HSE gives Sc4O4Se3 (Amm2) a computed min. direct gap of 1.37 eV.

r²SCAN predicts that B1 Hf2 Pb1 (P6₃/mmc) has a ΔH_f of -0.57 eV per atom.